Rh(CH2CHCCH2) adsorbed on Rh(111) | rev-vdW-DF2 (remark: this method missed its lab check) | E_f [reference phases: Rh(s), CH4(g), H2(g)] 4.25 eV
an O vacancy near the interface of amorphous SiO2 on β-Ga2O3(-201), 1.4 Å into the amorphous SiO2 from interface 1, at a site bonded to 2 Si, Fermi level at the VBM of β-Ga2O3, against O2 molecules | r2SCAN (remark: one site in one model; not converged with the cell's size; not checked against measurements) | E^f (q = +2) 1.30 eV
F on O's site in amorphous In2O3, at an O site originally bonded to In at 2.12 Å, In at 2.12 Å, In at 2.18 Å, In at 2.25 Å, Fermi level at the conduction band minimum, against ½F2 and ½O2 | HISS (remark: a learned potential made the glass; not checked against measurements; one site in one model) | defect formation energy E^f[X^q] for q = +1 -0.89 eV
Cl-doped amorphous In-Zn-O (one Cl_O, In:Zn = 1:2), former O site (originally 3 × Zn at 1.92/1.99/2.08 Å, 1 × In at 2.10 Å), EF at CB edge, vs. 1/2 Cl2 and 1/2 O2 | HSE06 (relaxed in HSE06) (remark: a learned potential made the glass; not checked against measurements; one site in one model; the ion has left its site, so it's more like an interstitial near a neutral vacancy; in a larger cell the conduction band may take its electrons) | defect formation energy E^f[X^q] for q = -1 4.30 eV
Co(CH3C(O)CHC(CH2)O) adsorbed on Al/Co-terminated CoAl(110) | optB88-vdW//rev-vdW-DF2 (remark: the same calculation in rev-vdW-DF2 missed its lab check) | ΔE_form (ref. Co(s), CH4(g), H2O(g), H2(g)) 4.66 eV
CH3C(C)OH on the (111) surface of copper | RPBE//rev-vdW-DF2 (remark: the same calculation in rev-vdW-DF2 missed its lab check) | formation energy (gas-phase references: CH4, H2O, H2) 4.94 eV
a-In-Ga-Zn-O (In:Ga:Zn = 2:3:1) containing an Cl_i defect, averaged over sites, EF = CBM, ½Cl2 reference | r2SCAN (remark: a learned potential made the glass; not checked against measurements) | defect formation energy E^f[X^q] for q = -1 -0.72 eV
near-interface interstitial H atom in the Al2O3-on-GaN(0001) stack, 0.6 Å into the amorphous Al2O3 from interface 1, the Ga face, (0001), of GaN against Al2O3, bonded to 1 O at charge +1, bonded to 1 Al at charge -1, Fermi level at the VBM of GaN, against H2 molecules | HISS (remark: one site in one model; not checked against measurements) | E^f (q = 0) 2.82 eV
CH2C(CH)OH on the (10-11) surface of ruthenium | RPBE//rev-vdW-DF2 (remark: the same calculation in rev-vdW-DF2 missed its lab check) | formation energy (gas-phase references: CH4, H2O, H2) 3.65 eV
O_i point defect near the interface of a-SiO2 on a-InGaZnO4, 6.2 Å into the amorphous InGaZnO4 from interface 2, bonded to 1 In + 1 O + 1 Zn at charge +2, bonded to 2 Ga + 1 In + 1 Zn at charge -2, Fermi level at the VBM of amorphous InGaZnO4, against O2 molecules | HSE06 (remark: one site in one model; not checked against measurements) | E^f (q = +1) 0.17 eV | E^f (q = -1) 3.73 eV
Co(cyclo[CCHCHCHCH]) adsorbed on Co/Si-terminated CoSi(100) precovered with 13.7 Si per nm², 1.17 nm² cell | r²SCAN+rVV10//rev-vdW-DF2 (remark: the same calculation in rev-vdW-DF2 missed its lab check on clean surfaces; the surface itself rearranges; the slab's lower magnetic state isn't used) | E_f [reference phases: Co(s), CH4(g), H2(g)] 5.44 eV | change in adsorbate binding energy from the clean surface (positive = weakened, negative = strengthened) -0.48 eV
CH2N on the (321) surface of molybdenum | optB88-vdW//rev-vdW-DF2 (remark: the same calculation in rev-vdW-DF2 missed its lab check) | formation energy (gas-phase references: CH4, NH3, H2) -0.31 eV
SiHF adsorbed on Si-terminated NbSi2(10-12) | RPBE//rev-vdW-DF2 (remark: the same calculation in rev-vdW-DF2 missed its lab check; the surface itself rearranges) | formation energy (gas-phase references: HF, SiH4, H2) -1.34 eV
an interstitial O2 molecule in amorphous InGaZnO4, at a site beside a void where it rests at charge 0 as a triplet O2 molecule, with O bonded to In at 2.62 Å, and O bonded to no metal, Fermi level at the conduction band minimum, against O2 gas | HISS (remark: a learned potential made the glass; not checked against measurements, and a related check on crystals missed; without dispersion; one site in one model) | defect formation energy E^f[X^q] for q = 0 0.67 eV | defect formation energy E^f[X^q] for q = -1 -0.41 eV
atomic O adsorbed on Al-terminated RuAl(100) precovered with 14.0 O per nm², surface cell area 1.07 nm² | r²SCAN+rVV10//rev-vdW-DF2 (remark: the same calculation in rev-vdW-DF2 missed its lab check on clean surfaces; the surface itself rearranges; the layer rearranges into a lower form than its reference; may include a further rebuilding of the surface) | energy of formation from H2O(g) and H2(g) -1.81 eV | change in adsorbate binding energy from the clean surface (positive = weakened, negative = strengthened) -0.86 eV
IrF adsorbed on Ir(211) precovered with 7.3 CO per nm², 1.09 nm² cell | rev-vdW-DF2 (remark: this method missed its lab check on clean surfaces; the layer rearranges into a higher form than its reference, and a lower one may exist; the layer has a lower arrangement that the search missed) | E_f [reference phases: Ir(s), HF(g), H2(g)] 0.27 eV | change in adsorbate binding energy from the clean surface (positive = weakened, negative = strengthened) 0.51 eV
interstitial H near the interface of amorphous HfO2 on amorphous SiO2, 2.3 Å into the amorphous SiO2 from interface 2, bonded to 1 O at charge +1, bonded to 1 Si at charge -1, Fermi level at the VBM of amorphous HfO2, against H2 molecules | HSE06 (remark: one site in one model; its depth differs with its charge; not checked against measurements) | E^f (q = +1) -3.51 eV
+2 charge state of the peroxide created when holes self-trap in amorphous 3:1:2 In-Ga-Zn oxide, no more than a few Å from an O site at the VB top that originally had one Zn–O bond of 1.96 Å and In–O bonds of 2.05 and 2.07 Å, Fermi level at Ec, defect-free film taken as zero | HISS (remark: a learned potential made the glass; not checked against measurements, and a related check on crystals missed; one site in one model) | defect formation energy E^f[X^q] for q = +2 3.71 eV
F_i in a-Ga-Zn-O (Ga:Zn = 2:1), fluoride site in the -1 state, F–cation distances 1.96 Å (Ga) and 1.99 Å (Zn), EF at the CB edge, ref. ½F2 | HISS (remark: a learned potential made the glass; not checked against measurements; one site in one model) | defect formation energy E^f[X^q] for q = -1 -3.86 eV
a-InGaZnO (In:Ga:Zn = 1:2:1) with one O atom replaced by N, O site with bonds to Ga (1.85, 1.86 Å) and In (2.22 Å) before defect formation, εF at the CBM, μ = ½E(N2) and ½E(O2) | HSE06 (relaxed in HSE06) (remark: a learned potential made the glass; not checked against measurements, and a related check on crystals missed; one site in one model; includes a lasting rearrangement of the glass) | defect formation energy E^f[X^q] for q = +1 5.67 eV | defect formation energy E^f[X^q] for q = -1 3.69 eV
atomic N adsorbed on Si-terminated C49-TiSi2(021) (axes a < c < b) | r²SCAN+rVV10//rev-vdW-DF2 (remark: the same calculation in rev-vdW-DF2 missed its lab check) | energy of formation from NH3(g) and H2(g) -0.44 eV
interstitial O in amorphous In-Ga-Zn oxide (In:Ga:Zn = 3:1:1), at a site where it rests at charge 0 as a peroxide ion, with O bonded to Zn at 2.00 Å, In at 2.19 Å, In at 2.21 Å, and O bonded to In at 2.33 Å, In at 2.42 Å, Zn at 2.50 Å, In at 2.55 Å, Fermi level at the conduction band minimum, against ½O2 | HSE06 (remark: a learned potential made the glass; not checked against measurements, and a related check on crystals missed; a single hole may be bound too weakly; one site in one model) | defect formation energy E^f[X^q] for q = -1 0.46 eV
interstitial N2 molecule in amorphous In-Ga-Zn oxide (In:Ga:Zn = 3:2:1), void-adjacent site where it sits as molecular N2 in charge state 0, one N bonded to Zn at 2.43 Å and the other to no metal, EF at the CBM, relative to N2 gas | DD-PBE0 (remark: a learned potential made the glass; not checked against measurements; without dispersion; one site in one model) | defect formation energy E^f[X^q] for q = 0 1.53 eV
Cl on O's site in amorphous In-Zn oxide (In:Zn = 2:1), at an O site originally bonded to Zn at 2.07 Å, Zn at 2.10 Å, In at 2.17 Å, In at 2.32 Å, Fermi level at the conduction band minimum, against ½Cl2 and ½O2 | HSE06 (relaxed in HSE06) (remark: a learned potential made the glass; not checked against measurements; one site in one model) | defect formation energy E^f[X^q] for q = +1 0.51 eV